SrSbF (space group P2$_{1}$/m)
functional: r2SCAN+rVV10
mean Bader basin volume V$_{Bader}$ of Sr: 18.9 Å^3
mean Bader basin volume V$_{Bader}$ of Sb: 38.6 Å^3
mean Bader basin volume V$_{Bader}$ of F: 17.4 Å^3

SrCr(AsO4)2 (space group C2/m)
functional: r2SCAN+U
mean Bader basin volume V$_{Bader}$ of Sr: 17.7 Å^3
mean Bader basin volume V$_{Bader}$ of Cr: 6.7 Å^3
mean Bader basin volume V$_{Bader}$ of As: 7.8 Å^3
mean Bader basin volume V$_{Bader}$ of O: 14.8 Å^3

InNb(PO$_{4}$)$_{2}$(SO$_{4}$) (space group Cc)
functional: r2SCAN
average QTAIM charge of In: 2.19 e
average QTAIM charge of Nb: 3.00 e
average QTAIM charge of P: 3.91 e
average QTAIM charge of S: 4.15 e
average QTAIM charge of O: -1.43 e

Y$_{3}$NiIn$_{3}$Sn$_{2}$ (space group P$\bar{6}$2m)
functional: r2SCAN
ρλ product along the least favorable axis: 31.3 ×10⁻¹⁶ Ω m²

Ca2AuP (space group R3m)
functional: r2SCAN+rVV10
ΔE(VB1–VB2): 0.00 eV

La2Ir4GaSi3 (space group P-4m2)
functional: r2SCAN
interband ε$_{2}$ at 0.5 eV: 44
interband ε$_{2}$ at 0.75 eV: 32
interband ε$_{2}$ at 1 eV: 30
interband ε$_{2}$ at 1.25 eV: 22
interband ε$_{2}$ at 1.5 eV: 27
interband ε$_{2}$ at 2 eV: 15

AgAu$_{4}$Sn (space group C2/m)
functional: r2SCAN
4d orbital population per Ag atom (occupied states): 9.9
silver 4d band centre (filled states only, Fermi level at zero): -4.76 eV
5d orbital population per Au atom (occupied states): 9.7
gold 5d band centre (filled states only, Fermi level at zero): -4.53 eV
5s orbital population per Sn atom (occupied states): 1.7
tin 5s band centre (filled states only, Fermi level at zero): -7.33 eV

Li$_{7}$NbN$_{4}$ (space group P4$_{2}$/nmc)
functional: r2SCAN shifted to the HSE06 gap
direct absorption edge (α = 1 μm⁻¹): 4.46 eV
calculated absorption onset energy minus bandgap: 0.49 eV
direct absorption edge (α = 10 μm⁻¹): 4.77 eV
linear absorption coefficient (direct transitions, 589 nm): 0.00 per μm
theoretical maximum power conversion efficiency of a 0.5 μm thick solar cell from direct absorption: 0.0 %

Mn2PdTe4 (space group Fd-3m)
functional: r2SCAN+rVV10
mean Bader basin volume V$_{Bader}$ of Mn: 12.6 Å^3
mean Bader basin volume V$_{Bader}$ of Pd: 23.9 Å^3
mean Bader basin volume V$_{Bader}$ of Te: 32.6 Å^3

Rb2U(PO4)2 (space group P-3)
functional: r2SCAN+U shifted to the HSE06 gap
direct absorption edge (α = 1 μm⁻¹): 5.63 eV
calculated absorption onset energy minus bandgap: 2.17 eV
direct absorption edge (α = 10 μm⁻¹): 6.17 eV
linear absorption coefficient (direct transitions, 589 nm): 0.00 per μm
theoretical maximum power conversion efficiency of a 0.5 μm thick solar cell from direct absorption: 0.2 %

Cs$_{2}$RbTlO$_{3}$ (space group C2/m)
functional: r2SCAN+rVV10
ΔE(VB1–VB2): 0.00 eV

Ag$_{4}$Au$_{4}$In (space group I4/mmm)
functional: r2SCAN
4d-projected local density of states at the Fermi level per eV per silver atom: 0.047
5d-projected local density of states at the Fermi level per eV per gold atom: 0.079
5s-projected local density of states at the Fermi level per eV per indium atom: 0.14
5p-projected local density of states at the Fermi level per eV per indium atom: 0.49

NaAgMnTe$_{3}$ (space group P2$_{1}$/m)
functional: r2SCAN+rVV10
Mn local moment: 3.87 μ_B

NbV$_{3}$O$_{10}$ (space group P$\bar{4}$m2)
functional: r2SCAN+rVV10
EFG V$_{zz}$ (Nb): 3.61 ×10²¹ V/m²
Nb quadrupolar asymmetry parameter η$_{Q}$: 0.00
unsigned quadrupole coupling constant (QCC) of Nb: 27.9 MHz
maximum niobium nuclear quadrupole resonance (NQR) frequency: 4.66 MHz

MgZr4Rh (space group P4/mmm)
functional: r2SCAN
unscreened plasma frequency: 3.50 eV
RMS Fermi velocity: 3.82 ×10⁵ m/s
ρ·λ: 17.0 ×10⁻¹⁶ Ω m²
lowest free-carrier plasma energy: 2.30 eV
maximum plasma frequency: 3.97 eV
ρ × λ (best axis): 13.0 ×10⁻¹⁶ Ω m²

Sr$_{4}$SbAsI$_{2}$ (space group P2/m)
functional: HSE06
calculated band gap: 1.7 eV